## Au2Sb (gold antimonide) in P63/mmc, #194, (0001) surface, d_slab = 12.8 Å
HSE06 results
density of electronic states g(E) within roughly 0.2 eV on either side of the Fermi level: 0.368 states/eV per atom

## AgCuZn2 intermetallic in I-4m2, #119, (100) surface, d_slab = 5.6 Å
SCAN+rVV10 results
density of electronic states g(E) within roughly 0.2 eV on either side of the Fermi level: 0.284 states/eV per atom

## VTi2Si2Ge(010) surface in Cmmm, #65, d_slab = 4.3 Å
HSE06 results
density of electronic states g(E) within roughly 0.2 eV on either side of the Fermi level: 0.317 states/eV per atom

## Y2GaSi2 (yttrium gallium silicide), (100) thin film, ≈8-Å-thick layer with the outermost Y substituted by Lu, indices in the ordered crystal's lattice basis
HISS results
density of electronic states g(E) within roughly 0.2 eV on either side of the Fermi level: 0.344 states/eV per atom

## V3Ru intermetallic in Cmcm, #63, (001) surface, d_slab = 6.3 Å
r2SCAN+SOC results
density of electronic states g(E) within roughly 0.2 eV on either side of the Fermi level: 1.232 states/eV per atom

## Sc6SiSe5(010) surface in C2/m, #12, d_slab = 17.2 Å
LDA results
density of electronic states g(E) within roughly 0.2 eV on either side of the Fermi level: 0.582 states/eV per atom

## MgY2Ag intermetallic in P4/mmm, #123, (110) surface, d_slab = 5.2 Å
r2SCAN+SOC results
density of electronic states g(E) within roughly 0.2 eV on either side of the Fermi level: 1.216 states/eV per atom

## AgS2 (silver sulfide) in Pa-3, #205, (001) surface, d_slab = 12.2 Å
r²SCAN results
density of electronic states g(E) within roughly 0.2 eV on either side of the Fermi level: 0.505 states/eV per atom

## MgTi2Nb intermetallic in P4/mmm, #123, (110) surface, d_slab = 7.0 Å
HSE06 results
density of electronic states g(E) within roughly 0.2 eV on either side of the Fermi level: 1.083 states/eV per atom

## Ti2Ru intermetallic in Cmcm, #63, (110) surface, d_slab = 8.9 Å
r²SCAN results
density of electronic states g(E) within roughly 0.2 eV on either side of the Fermi level: 0.914 states/eV per atom

## Ca2Pd2Ga in C2/c, (010) surface, 8.5 Å film
PBEsol results
density of electronic states g(E) within roughly 0.2 eV on either side of the Fermi level: 0.526 states/eV per atom

## BaPdSn intermetallic in P213, #198, (110) surface, d_slab = 10.0 Å
r2SCAN+SOC results
density of electronic states g(E) within roughly 0.2 eV on either side of the Fermi level: 0.436 states/eV per atom

## U2N2Te(101) surface in I4/mmm, #139, d_slab = 3.7 Å
PBEsol+SOC results
density of electronic states g(E) within roughly 0.2 eV on either side of the Fermi level: 2.160 states/eV per atom
largest on-site spin moment: 1.538 μB
maximum absolute site-resolved orbital moment m_orb: 2.643 μB

## CaCo4In6 intermetallic in I-42m, #121, (001) surface, d_slab = 14.3 Å
PBEsol results
density of electronic states g(E) within roughly 0.2 eV on either side of the Fermi level: 1.063 states/eV per atom
spin polarisation in the vicinity of the Fermi level: -34.69 %
largest on-site spin moment: 0.909 μB

## Hf5Zn3 intermetallic in P4/mmm, #123, (110) surface, d_slab = 11.3 Å
N12 results
density of electronic states g(E) within roughly 0.2 eV on either side of the Fermi level: 0.927 states/eV per atom

## Ca2LaIr in Pnma, (100) surface, 3.8 Å film
HSEsol results
density of electronic states g(E) within roughly 0.2 eV on either side of the Fermi level: 0.524 states/eV per atom